Simulation summary

gas-phase dissociative ionization e⁻ + GaCl2(dmae) → GaCl2 + dmae⁺ (rearranged) + 2 e⁻, dmae: 2-dimethylaminoethoxo by B2GP-PLYP-D3(BJ)//ωB97X-D3(BJ) (remark: not checked against measurements) => 0 K thermochemical threshold energy 9.74 eV
the aqueous cleavage of the Si-Ge bond of SiH2(GeH3)-GeH3 (a cluster model of SiGe) by water (helped by HF), 3 further explicit waters, etchant at 1 mol/L, direct path with no adduct by PBE0-D3(BJ)/SMD//B3LYP-D4 (remark: this method missed its lab check; the change with temperature is unreliable; ωB97M-V's barriers for Ge and SiGe are far above those from measured etch rates) => common logarithm of the transition-state theory (TST) rate per bond per second in 1 molar etchant at 80 °C -6.8
zinc-blende GeSi, B-H pair (B_Ge–H_i), alloy with ordered site occupancies, energetically preferred defect structure taken separately for each charge by HSE06 (remark: the pair may not be bound; not checked against measurements) => Fermi level above E_V at which the stable charge state changes between 0 and -2, for a hydrostatic volume change of -1.5% 0.920 eV, Fermi level above E_V at which the stable charge state changes between 0 and -2, for a hydrostatic volume change of +1.5% 0.997 eV, (0/-2) transition level above the valence band maximum under -2% biaxial (001) in-plane strain, for the lowest-energy orientation 0.784 eV, (0/-2) charge transition level above the VBM at -1% strain under uniaxial stress along [110], most favorable defect orientation 0.880 eV, (0/-2) charge transition level above the VBM at +1% strain under uniaxial stress along [110], most favorable defect orientation 0.939 eV
gas-phase dissociative electron attachment e⁻ + GeEt4 → GeEt3 + C2H5⁻ by PBE0-D3(BJ)//ωB97X-D3(BJ) (remark: not checked against measurements) => 0 K thermochemical threshold energy 3.53 eV
3C-SiC [F-43m], Ti on C's site, charge +2, Ti relaxed off the site, like an interstitial beside a vacancy by PBEsol (remark: from a small supercell, whose images affect the defect strongly) => titanium–carbon separation (3 closest C atoms neighbouring Ti or its initial position) 2.06 Å, longitudinal force constant between Ti and each of the 3 nearest C atoms neighboring it or its starting site 9.1 eV/Å², titanium–silicon separation (3 closest Si atoms neighbouring Ti or its initial position) 2.29 Å, longitudinal force constant between Ti and each of the 3 nearest Si atoms neighboring it or its starting site 14.2 eV/Å², distance r(Ti–Si) to the 4th nearest Si (counting atoms neighbouring Ti or its site before relaxation) 3.18 Å, Ti–Si bond-stretching force constant (4th closest Si atom among the neighbours of Ti and of its original site) -0.6 eV/Å²
amorphous InGaZnO4, Zn atom (bonded to 4 O; 3.37 Å from the defect) at an O vacancy (charge 0; the missing O was bonded to 1 In and 2 Ga; nearest metals Ga at 1.6 Å, Ga at 1.8 Å, In at 2.3 Å, Zn at 2.9 Å and Zn at 3.0 Å) by r²SCAN (remark: not checked against measurements; a learned potential made the glass; with the core hole its sign may differ) => initial-state Zn 1s core-level shift (CLS) from the mean Zn binding energy in the defect-free film 0.48 eV, defect-induced initial-state shift in the Zn 1s binding energy of the same atom 0.11 eV
gas-phase dissociation AlH3(NHMe2) → AlH2(NHMe2) + H by CCSD(T)//ωB97X-D3(BJ) (remark: not checked against measurements) => dissociation energy at 0 K 3.75 eV
gaseous SiH2(AsH3), name: (arsine)dihydridosilicon by CCSD(T)//ωB97X-D3(BJ) (remark: not checked against measurements) => vertical IP 8.08 eV, adiabatic IE with rearrangement upon ionization 7.10 eV
reaction Si(NCO)2(g) → Si(NCO)(g) + NCO(g) by ωB97M-V//ωB97X-D3(BJ) (remark: not checked against measurements) => dissociation energy at 0 K 4.78 eV
amorphous In-Ga-Zn oxide (In:Ga:Zn = 2:1:2), Zn atom (bonded to 5 O; to 4 O without the defect; 2.68 Å from the defect) at interstitial H (charge +1; as a hydroxyl; nearest metals Ga at 2.3 Å, Ga at 2.5 Å, Zn at 2.7 Å, Ga at 3.3 Å and In at 3.3 Å) by LAK on r2SCAN geometries (remark: such values missed their lab check; a learned potential made the glass; includes a lasting rearrangement of the glass) => QCC C_Q for Zn-67 -14.3 MHz
surface reaction CH3NH2_ads → CH3NH_ads + H_ads on NiAl(110), Al/Ni termination by rev-vdW-DF2 => transition-state N–H bond length for the bond being broken 1.69 Å, magnitude of the imaginary frequency at the transition state in the rigid-slab approximation 533 cm⁻¹, transition-state net Bader charge of the adsorbate -0.63 e, ZPE(TS) − ZPE(reactant state) -0.25 eV
bare ruthenium(0001), tetrakis(dimethylamido)hafnium adsorbed on a full inhibitor layer of acetic acid (bound by AcOH → C2H3O2* + ½ H2; 7.6 per nm²), A = 1.57 nm² per cell by rev-vdW-DF2//r2SCAN+rVV10 (remark: not checked against measurements) => energy of molecular adsorption, with negative values meaning bound -0.49 eV
gaseous Mn(OH)(CO)2, name: dicarbonyl(hydroxo)manganese by ωB97M-V//ωB97X-D3(BJ) (remark: not checked against measurements; a ground state's spin is unsure; spin-contaminated) => EA_adiab 1.24 eV
aluminum [Fm-3m, no. 225], cleavage along a (111) plane doped with As at Al sites, 3.63 As atoms/nm² (1 per 4 primitive surface cells), charge-neutral supercell, cleaved between atomic layers 2.30 Å apart by r²SCAN => energy per unit area to pull the two half-crystals rigidly apart by 2.2 Å 1.365 J/m2, unrelaxed cleavage energy at full separation 1.553 J/m2
initially clean Si(111)-(2×2) adatom–rest-atom surface after adsorption of 15.6 H atoms per nm², surface area of 1.53 nm² per cell by r2SCAN+rVV10 (remark: a rebuilt layer, which a real surface needn't reach) => ⟨q_Bader⟩ before modification, surface Si sites taking up 1 added H 0.03 e, post-modification mean Bader charge of surface Si bound to 1 added H 0.67 e, mean Si–Si back-bond length before modification, for back bonds that stay intact, surface Si bonded to 1 of the added H 2.384 Å, average length of the unbroken Si–Si back bonds after surface modification, for surface Si atoms with 1 added H attached 2.343 Å
beta-Ga2O3 [C2/m], Fe migration by the interstitial mechanism, path: the lowest for long-range travel along one line, charge +2 by PBEsol (remark: not checked against measurements) => migration barrier E_m 0.35 eV
surface dissociation step OC(O)C(O)O(ad) → 2 CO2(ad) on copper(111) by RPBE//rev-vdW-DF2 (remark: not checked against measurements) => ΔE_r (each adsorbed species calculated separately) -1.93 eV
bare RuAl(110), C atom (bonded to 3 H and Al) of intact adsorbed AlMeCl2, coverage 1.00 per nm² by r2SCAN ΔSCF on r2SCAN+rVV10 geometries (remark: its lab check passed, but had no case like this; at best metastable, as a reacted form is lower) => C 1s BE (vs. E_F, one-point calibration to experiment) 282.96 eV
solid Cu2(C9H19N2O)2 (C9H19N2O has SMILES CCOC(=NC(C)C)[N-]C(C)C), molecular solid crystallizing in P21/c, primitive cell containing 2 formula units by rev-vdW-DF2 (remark: this method missed its lab check on differences between like compounds; melting and decomposition are ignored; this method overstates metal-organics' vapor pressures, on average over tenfold; a very soft mode may overstate the entropy and pressure; this functional's sublimation energies depend on the pseudopotentials) => decadic logarithm of the saturation pressure p_sat in Pa at 25 °C -5.0, decadic logarithm of the saturation pressure p_sat in Pa at 100 °C 0.2, decadic logarithm of the saturation pressure p_sat in Pa at 150 °C 2.6, decadic logarithm of the saturation pressure p_sat in Pa at 200 °C 4.4, T_sub at a vapor pressure of 1 Torr 413 K
gaseous OsI4, name: osmium tetraiodide by CCSD(T)//ωB97X-D3(BJ) (remark: not checked against measurements; the ion may have a lower form) => adiabatic IP 8.04 eV
amorphous In-Ga-Zn oxide (In:Ga:Zn = 1:3:2), Ga atom (bonded to 5 O; 3.29 Å from the defect) at an O vacancy holding two H (charge 0; as two H on metals; the missing O was bonded to 1 In, 1 Ga and 2 Zn; nearest metals Zn at 1.7 Å, Ga at 1.9 Å, Zn at 2.3 Å, In at 2.4 Å and Zn at 3.5 Å) by HSE06 on r2SCAN geometries (remark: such values missed their lab check; a learned potential made the glass) => ⁷¹Ga NMR quadrupolar coupling parameter C_Q 9.4 MHz
Ni2ScSi2 [I4/mmm, no. 139], (101) single crystal, transport along [010], fully diffuse surface scattering (p = 0) by r2SCAN + a Boltzmann size-effect model (remark: not checked against measurements; its bulk resistivity comes from a calculation that missed its lab check) => electrical resistivity at T = 295 K for a square cross-section interconnect line with 5 nm width 48.0 μΩ cm, electrical resistivity at T = 295 K for a square cross-section interconnect line with 10 nm width 34.0 μΩ cm, electrical resistivity at T = 295 K for a square cross-section interconnect line with 20 nm width 27.0 μΩ cm
Ba-substituted perovskite SrTiO3 (3 Ba on Sr sites per 4 formula units), lowest arrangement found, (111) film at -2% biaxial strain, space group Pm, pseudocubic axes a ≤ b ≤ c, single domain at 0 K and fixed strain by r2SCAN+rVV10 with PBEsol's Born charges and ε∞ (remark: this method missed its lab check; functionals disagree on how polar it is; for one orientation of the dopants; seems to include a switch that may be irreversible; the cell is polar, so this may be a frozen ferroelectric's response; r2SCAN+rVV10 missed a lab check of how strain shifts anatase's soft mode; omits the quantum motion that keeps real SrTiO3 non-polar) => through-thickness polarization induced by a 1 MV/cm field (polarity with the stronger response) 59.63 μC/cm2, dielectric energy storage density under 1 MV/cm perpendicular to the film for the softer field sign 2.50 J/cm³
the gas-phase dissociation SbMe2(NCO) → SbMe(NCO) + CH3 by ωB97M-V//ωB97X-D3(BJ) (remark: not checked against measurements) => dissociation energy at 0 K 2.53 eV